First-principles data

RPBE run on intergranular boron diffusion along the Σ3(112)[1-10] symmetrical tilt boundary in fcc rhodium (remark: the same calculation in r2SCAN missed its lab check) finished: segregation energy relative to the most stable site in bulk Rh (negative = favourable) = -0.95 eV